When Ge self-diffusion in bulk diamond-cubic Ge (defect charge 0) is calculated with DD-PBE0 (remark: not checked against measurements), the migration barrier of the Ge vacancy is 0.18 eV and the migration barrier of the Ge self-interstitial is 0.72 eV.

We ran optB88-vdW//rev-vdW-DF2 on the reaction ZrCpCl3* → ZrCl3* + (Cp)* on Si-terminated ZrSi2(021) (axes c < a < b) (remark: the same calculation in rev-vdW-DF2 missed its lab check) and found that its activation energy from the adsorbed reactant is 1.51 eV and its TS energy vs. gas-phase reactant is -0.09 eV.

When an excess Ga atom in non-crystalline HfO$_2$ (charge q = +2, E$_F$ − E$_{VBM}$ = E$_g$/2, mean of the per-cell minimum-energy sites) is calculated with r2SCAN (remark: not checked against measurements; a learned potential made the glass; charge or spin leaves the guest in some cells), the solution energy with respect to elemental bulk Ga is 0.54 eV and the dissolution energy with respect to a free Ga atom is -2.30 eV.

We ran HSE06 on the N$_{O}$-V$_{O}$ complex in Si$_2$N$_2$O (Cmc2$_1$) (most favourable atomic arrangement for each defect charge) (remark: not checked against measurements) and found that its formation energy change ΔE$_{form}$ at the VBM for defect charge +1 and a -1.5% hydrostatic change in cell volume is 100 meV, its formation energy change ΔE$_{form}$ at the VBM for defect charge +1 and a +1.5% hydrostatic change in cell volume is -126 meV, its E$_{form}$(ε$_{biax}$ = -2%) − E$_{form}$(ε$_{biax}$ = 0), (001) plane, q = +1, E$_F$ = E$_V$ is 161 meV, its E$_{form}$(ε$_{biax}$ = +2%) − E$_{form}$(ε$_{biax}$ = 0), (001) plane, q = +1, E$_F$ = E$_V$ is -452 meV, its change in defect formation energy at -1% strain under uniaxial stress along [100], charge state +1, Fermi level at the VBM is 31 meV and its change in defect formation energy at +1% strain under uniaxial stress along [100], charge state +1, Fermi level at the VBM is -54 meV.

We ran r²SCAN molecular dynamics on a lattice Sb atom given an initial recoil energy in AlSb (F-43m) (PKA coordinated by 4 Al, 144-atom supercell, 0 K, recoil direction [0.17 -1 0.01], 48° from the direction to a bonded neighbor, impact parameter 1.8 Å with the Al atom 4.8 Å ahead, single trajectory, PKA energy 14.3 eV) and found that its instantaneous KE of the primary recoil (t = 75.89 fs) is 4.94 eV, its instantaneous KE of the primary recoil (t = 117.34 fs) is 1.42 eV, its instantaneous KE of the primary recoil (t = 170.91 fs) is 0.41 eV, its instantaneous KE of the primary recoil (t = 258.56 fs) is 0.13 eV, its instantaneous KE of the primary recoil (t = 385.18 fs) is 0.20 eV and its instantaneous KE of the primary recoil (t = 574.35 fs) is 0.04 eV.

When an O atom (bonded to 2 In and 1 Zn; to 2 In and 2 Zn without the defect; 2.03 Å from the defect) at interstitial H (charge +1; as a hydroxyl; nearest metals Zn at 2.2 Å, Zn at 2.4 Å, Zn at 2.4 Å, Zn at 2.5 Å and Zn at 3.2 Å) in amorphous In-Ga-Zn oxide (In:Ga:Zn = 2:1:3) is calculated with LAK on r²SCAN geometries (remark: such values missed their lab check; a learned potential made the glass; includes a lasting rearrangement of the glass), the ¹⁷O C_Q is 3.96 MHz.

We ran r²SCAN+rVV10 on an isolated Cu adatom on two pseudomorphic Zn layers grown on Cu(100) (remark: a lower site may have been missed; the adatom is metastable, as it's lower once it enters or rearranges the surface; the adatom is partly embedded, or the surface buckles under it; the added element's arrangement is assumed) and found that its shortest distance to an Zn atom at the most stable adsorption site is 2.39 Å, its vertical adatom height in the most favourable adsorption site, referenced to the clean surface's outermost atom is 1.29 Å, its Bader charge in the ground-state adsorption site is -0.15 e and its absolute Hirshfeld spin moment of the adatom at its most stable site is 0.00 μB.

When CH$_3$CHCH$_2$N(CH$_3$)CH$_3$* → CH$_3$N(CH$_3$)CH$_2$CHCH$_2$* + H* on Al/Cu-terminated θ-CuAl$_2$(101) is calculated with harmonic transition-state theory on optB88-vdW//rev-vdW-DF2 (remark: the same calculation in rev-vdW-DF2 missed its lab check on barriers), the log₁₀ of the forward rate constant k$_f$ (s⁻¹) at 200 °C is -1.8, the log₁₀ of the forward rate constant k$_f$ (s⁻¹) at 300 °C is 0.8, the log₁₀ of the forward rate constant k$_f$ (s⁻¹) at 400 °C is 2.6 and the log10(k$_{rev}$/s⁻¹) at 300 °C, per site at unit coverages is 2.6.

We ran ωB97X-D3(BJ) on the gas-phase protolysis ReF6 + (CH3)3CNH2 → Re((CH3)3CNH)F5 + HF and found that its new Re–N bond length in the first product is 1.88 Å, its Mayer bond order between the newly bonded Re and N atoms in the first product is 1.48, its Hirshfeld charge of Re in the first product is 0.81 e, its newly formed H–F bond distance in product 2 is 0.93 Å and its MBO of the newly formed H–F bond in product 2 is 0.97.

We ran LC-ωPBE-D3(BJ)/SMD//B3LYP-D4 on the aqueous cleavage of the Al-N bond of Al(OH)2(H2O)-NH2 (a cluster model of AlN) by OH⁻ (3 further explicit waters, etchant at 1 mol/L, hydrolysis) (remark: this method missed its lab check; includes the metal's uptake of water; the metal may hold too few waters) and found that its free energy of the pre-reaction complex with respect to the isolated reactants at 25 °C is -8.4 kJ/mol, its relative Gibbs free energy of the Al–N cleavage TS at 25 °C (separated reactants = 0) is -2.3 kJ/mol and its Gibbs free energy change from the separated reactants to the product complex at 25 °C is -18.6 kJ/mol.

We ran r²SCAN with semicore states on an O atom (bonded to 4 Zn at 1.92 to 1.99 Å) in amorphous ternary oxide containing gallium and zinc in a mole ratio of 1 to 2 (quenched, defect-free, sample ID 7) (remark: such values missed their lab check; a learned potential made the glass) and found that its ¹⁷O C_Q is 1.70 MHz.

When dissolved Re in RuAl (Pm-3m) (rich limits set by the pure elements or spontaneous vacancies, ignoring other compounds) is calculated with r2SCAN (remark: this method missed its lab check; this route is in doubt), the equilibrium activation energy Q for diffusion via Ru vacancies in the Ru-rich limit, measured from its lowest-energy site is 5.62 eV, the equilibrium activation energy Q for diffusion via Al vacancies in the Ru-rich limit, measured from its lowest-energy site is 7.14 eV, the equilibrium activation energy Q for diffusion via Ru vacancies in the Al-rich limit, measured from its lowest-energy site is 2.42 eV and the equilibrium activation energy Q for diffusion via Al vacancies in the Al-rich limit, measured from its lowest-energy site is 9.63 eV.